r²SCAN+rVV10 run on N2 adsorbate on a hydroxylated α-Al2O3(0001) surface with a bridging OH coverage of 15.3 per nm², coverage 0.73 × 10¹⁴ cm⁻², molecular state finished: deformation energy of the surface = 0.00 eV, deformation energy of the adsorbate = 0.00 eV, interaction energy of the deformed adsorbate and surface = -0.15 eV, nonlocal dispersion term of the adsorption energy = -0.09 eV, zero-point energy change on adsorption = 0.01 eV, highest harmonic wavenumber of the adsorbate = 2429 cm-1
r²SCAN+rVV10 run on MoOCl4 adsorbed on Ir(111), with a quarter layer of O in fcc hollows (2×2), coverage 0.98 per nm², intact (remark: at best metastable, as a reacted form is lower in r2SCAN+rVV10) finished: deformation energy of the surface = 0.42 eV, deformation energy of the adsorbate = 2.49 eV, interaction energy of the deformed adsorbate and surface = -5.19 eV, nonlocal dispersion term of the adsorption energy = -0.89 eV, zero-point energy change on adsorption = 0.02 eV, highest harmonic wavenumber of the adsorbate = 758 cm-1
r²SCAN+rVV10 run on trifluoroacetylacetone (enol) adsorbed on bare anatase TiO2(101), coverage 0.86 per nm², intact finished: deformation energy of the surface = 0.22 eV, deformation energy of the adsorbate = 0.22 eV, interaction energy of the deformed adsorbate and surface = -1.68 eV, nonlocal dispersion term of the adsorption energy = -0.42 eV
r²SCAN+rVV10 run on NH2 adsorbed on hydroxylated monoclinic HfO2(-111), with 2.3 terminal OH and 2.3 bridging OH per nm², coverage 0.76 per nm², intact finished: deformation energy of the surface = 0.19 eV, deformation energy of the adsorbate = 0.03 eV, interaction energy of the deformed adsorbate and surface = -1.53 eV, nonlocal dispersion term of the adsorption energy = -0.16 eV, zero-point energy change on adsorption = 0.14 eV, highest harmonic wavenumber of the adsorbate = 3497 cm-1
r²SCAN+rVV10 run on iPrOH adsorbed on W(110), with half a layer of O in threefold hollows (2×1), coverage 0.88 × 10¹⁴ cm⁻², molecular state finished: deformation energy of the surface = 0.25 eV, deformation energy of the adsorbate = 0.09 eV, interaction energy of the deformed adsorbate and surface = -1.45 eV, nonlocal dispersion term of the adsorption energy = -0.39 eV
r²SCAN+rVV10 run on ClF3 adsorbed on fluorinated monoclinic ZrO2(-111), with 18.0 F per nm², coverage 0.75 per nm², intact (remark: partly dissociated, with a bond stretched by over 18%; the surface is metastable, as it has a lower form; a bond of the surface opens) finished: deformation energy of the surface = 0.77 eV, deformation energy of the adsorbate = 0.62 eV, interaction energy of the deformed adsorbate and surface = -2.33 eV, nonlocal dispersion term of the adsorption energy = -0.25 eV, zero-point energy change on adsorption = 0.04 eV, highest harmonic wavenumber of the adsorbate = 750 cm-1
r²SCAN+rVV10 run on CO2 on the fully Si–CH3 terminated Si(111) surface, coverage 0.87 × 10¹⁴ cm⁻², molecular state (remark: at best metastable, as a reacted form is lower in r2SCAN+rVV10) finished: deformation energy of the surface = 0.00 eV, deformation energy of the adsorbate = 0.00 eV, interaction energy of the deformed adsorbate and surface = -0.16 eV, nonlocal dispersion term of the adsorption energy = -0.10 eV, zero-point energy change on adsorption = 0.01 eV, highest harmonic wavenumber of the adsorbate = 2406 cm-1
r²SCAN+rVV10 run on NbCl5 adsorbed on β-Si3N4(0001) with 6.0 NH2 and 6.0 NH per nm², coverage 0.67 per nm², intact finished: deformation energy of the surface = 0.48 eV, deformation energy of the adsorbate = 0.63 eV, interaction energy of the deformed adsorbate and surface = -2.56 eV, nonlocal dispersion term of the adsorption energy = -0.49 eV, zero-point energy change on adsorption = 0.02 eV, highest harmonic wavenumber of the adsorbate = 391 cm-1
r²SCAN+rVV10 run on HfCl4 on H-terminated 4H-SiC(0001), all top-layer Si dangling bonds capped by H, coverage 1.02 × 10¹⁴ cm⁻², molecular state finished: deformation energy of the surface = 0.00 eV, deformation energy of the adsorbate = 0.00 eV, interaction energy of the deformed adsorbate and surface = -0.32 eV, nonlocal dispersion term of the adsorption energy = -0.27 eV, zero-point energy change on adsorption = 0.01 eV, highest harmonic wavenumber of the adsorbate = 399 cm-1
r²SCAN+rVV10 run on acetylacetone (enol) adsorbed on Si0.5Ge0.5(100)-(2×1), with one H on each dimer atom, coverage 0.82 × 10¹⁴ cm⁻², molecular state (remark: one random arrangement of the alloy; at best metastable, as a reacted form is lower in r2SCAN+rVV10) finished: deformation energy of the surface = 0.05 eV, deformation energy of the adsorbate = 0.01 eV, interaction energy of the deformed adsorbate and surface = -0.50 eV, nonlocal dispersion term of the adsorption energy = -0.38 eV
r²SCAN+rVV10 run on Hf(OiPr)4 adsorbed on amorphous SiO2 with 4.1 Si-CH3 per nm², coverage 0.34 × 10¹⁴ cm⁻², molecular state (remark: one small patch, and a learned potential made the glass; at best metastable, as a reacted form is lower in r2SCAN+rVV10) finished: deformation energy of the surface = 0.03 eV, deformation energy of the adsorbate = 0.17 eV, interaction energy of the deformed adsorbate and surface = -1.15 eV, nonlocal dispersion term of the adsorption energy = -0.80 eV
r²SCAN+rVV10 run on N2H4 on am-InGaZnO4 with a surface OH concentration of 6.9×10¹⁴ cm⁻², coverage 0.86 × 10¹⁴ cm⁻², molecular state (remark: one small patch, and a learned potential made the glass; the surface is metastable, as it has a lower form) finished: deformation energy of the surface = 0.52 eV, deformation energy of the adsorbate = 0.09 eV, interaction energy of the deformed adsorbate and surface = -2.04 eV, nonlocal dispersion term of the adsorption energy = -0.30 eV, zero-point energy change on adsorption = 0.11 eV, highest harmonic wavenumber of the adsorbate = 3505 cm-1
r²SCAN+rVV10 run on HCOOH on Co(0001) with every fcc hollow filled by H, coverage 1.19 × 10¹⁴ cm⁻², molecular state (remark: at best metastable, as a reacted form is lower in r2SCAN+rVV10) finished: deformation energy of the surface = 0.01 eV, deformation energy of the adsorbate = 0.00 eV, interaction energy of the deformed adsorbate and surface = -0.29 eV, nonlocal dispersion term of the adsorption energy = -0.16 eV, zero-point energy change on adsorption = 0.01 eV, highest harmonic wavenumber of the adsorbate = 3575 cm-1
r²SCAN+rVV10 run on ZrCl4 adsorbed on hydroxylated bixbyite Y2O3(111), with 3.1 bridging OH per nm², coverage 0.52 per nm², intact (remark: at best metastable, as a reacted form is lower in r2SCAN+rVV10; a bond of the surface opens) finished: deformation energy of the surface = 4.06 eV, deformation energy of the adsorbate = 2.54 eV, interaction energy of the deformed adsorbate and surface = -10.16 eV, nonlocal dispersion term of the adsorption energy = -0.53 eV, zero-point energy change on adsorption = 0.03 eV, highest harmonic wavenumber of the adsorbate = 347 cm-1
r²SCAN+rVV10 run on Mn(EtCp)2 adsorbed on bare Cu(111), coverage 0.67 × 10¹⁴ cm⁻², molecular state finished: deformation energy of the surface = 0.00 eV, deformation energy of the adsorbate = 0.02 eV, interaction energy of the deformed adsorbate and surface = -1.26 eV, nonlocal dispersion term of the adsorption energy = -0.70 eV
r²SCAN+rVV10 run on Ru(EtCp)2 adsorbed on bare Ni(111), coverage 1.20 per nm², intact (remark: partly dissociated, with a bond stretched by over 18%) finished: deformation energy of the surface = 0.20 eV, deformation energy of the adsorbate = 5.85 eV, interaction energy of the deformed adsorbate and surface = -7.35 eV, nonlocal dispersion term of the adsorption energy = -1.43 eV